formula & symmetry & theory & result \\
\hline
monoclinic Rb₂Tl₂PbBr₆ (rubidium thallium lead bromide) & C2/m, no. 12 & r2SCAN+rVV10 & mean atoms-in-molecules (AIM) charge on Rb 0.84 e; mean atoms-in-molecules (AIM) charge on Tl 0.68 e; mean atoms-in-molecules (AIM) charge on Pb 1.19 e; mean atoms-in-molecules (AIM) charge on Br -0.70 e \\
orthorhombic Cs₂PbBr₃Cl & Immm, no. 71 & r2SCAN+rVV10 & mean atoms-in-molecules (AIM) charge on Cs 0.87 e; mean atoms-in-molecules (AIM) charge on Pb 1.22 e; mean atoms-in-molecules (AIM) charge on Br -0.74 e; mean atoms-in-molecules (AIM) charge on Cl -0.74 e \\
Ag5BiSe4 & Immm & r²SCAN & mean atoms-in-molecules (AIM) charge on Ag 0.33 e; mean atoms-in-molecules (AIM) charge on Bi 1.15 e; mean atoms-in-molecules (AIM) charge on Se -0.70 e \\
KCmS4 & P4/nbm & r²SCAN & mean atoms-in-molecules (AIM) charge on K 0.83 e; ⟨q_Bader⟩(Cm) 1.83 e; mean atoms-in-molecules (AIM) charge on S -0.66 e \\
rhombohedral intermetallic LaRhPt₂ & R3̄m, no. 166 & r²SCAN & mean atoms-in-molecules (AIM) charge on La 1.59 e; mean atoms-in-molecules (AIM) charge on Rh -0.27 e; mean atoms-in-molecules (AIM) charge on Pt -0.66 e \\
hexagonal Y₃Mg₃PdCuAl & P6̄, no. 174 & r²SCAN & mean atoms-in-molecules (AIM) charge on Y 1.51 e; mean atoms-in-molecules (AIM) charge on Mg 1.27 e; mean atoms-in-molecules (AIM) charge on Pd -2.81 e; mean atoms-in-molecules (AIM) charge on Cu -3.02 e; mean atoms-in-molecules (AIM) charge on Al -2.51 e \\
monoclinic PtTe₅ (platinum telluride) & P2/m, no. 10 & r2SCAN+rVV10 & mean atoms-in-molecules (AIM) charge on Pt -0.44 e; mean atoms-in-molecules (AIM) charge on Te 0.09 e \\
orthorhombic TbNiC₂ (terbium nickel carbide) & Amm2, no. 38 & r²SCAN & mean atoms-in-molecules (AIM) charge on Tb 1.77 e; mean atoms-in-molecules (AIM) charge on Ni 0.11 e; mean atoms-in-molecules (AIM) charge on C -0.94 e \\
KAcSnS4 & P21/m & r2SCAN+rVV10 & mean atoms-in-molecules (AIM) charge on K 0.85 e; mean atoms-in-molecules (AIM) charge on Ac 2.10 e; mean atoms-in-molecules (AIM) charge on Sn 1.52 e; mean atoms-in-molecules (AIM) charge on S -1.12 e \\
La2RuRh3P4 & P-4m2 & r²SCAN & mean atoms-in-molecules (AIM) charge on La 1.58 e; mean atoms-in-molecules (AIM) charge on Ru -0.15 e; mean atoms-in-molecules (AIM) charge on Rh -0.41 e; mean atoms-in-molecules (AIM) charge on P -0.44 e \\
orthorhombic AgCuF₃ (silver copper fluoride) & Pbam, no. 55 & r2SCAN+U & mean atoms-in-molecules (AIM) charge on Ag 0.81 e; mean atoms-in-molecules (AIM) charge on Cu 1.44 e; mean atoms-in-molecules (AIM) charge on F -0.75 e \\
trigonal TlBiCdBr₆ (thallium bismuth cadmium bromide) & P3̄1c, no. 163 & r2SCAN+rVV10 & mean atoms-in-molecules (AIM) charge on Tl 0.72 e; mean atoms-in-molecules (AIM) charge on Bi 1.53 e; mean atoms-in-molecules (AIM) charge on Cd 1.10 e; mean atoms-in-molecules (AIM) charge on Br -0.56 e \\